DFT results

According to DFT (PBEsol), Y2ScLaO6 [#8] (remark: doubtful: the cell and its end members may not have kept one structure) has a LaYO3–ScYO3 mixing energy (C2/m endmembers as reference) of 27.95 meV per atom.